Ba3Lu2O6 (I4/mmm); py-sc-fermi, on r2SCAN's energies with HSE06's band edges; log10 of the dissolved donor atoms per cm³: 19.9
bismuth vanadium oxide Bi$_3$VO$_7$ (P$\bar{1}$); py-sc-fermi, on r2SCAN's energies with HSE06's band edges (remark: or more); log10 of the dissolved donor atoms per cm³: 21.3
PtTiS4 (P3m1); py-sc-fermi, on r2SCAN+rVV10's energies with HSE06's band edges; log10 of the dissolved donor atoms per cm³: 20.9; log10 of the free electrons per cm³ at 300 K: 20.9; Fermi level at 300 K, below the conduction-band bottom: -0.06 eV
barium strontium titanium oxide BaSr$_2$Ti$_2$O$_7$ (I4/mmm), put: La, on: Sr, density: saturated, kelvin: 300, level: hse06-edges; py-sc-fermi, on r2SCAN's energies with HSE06's band edges (remark: or more); log10 of the dissolved donor atoms per cm³: 20.8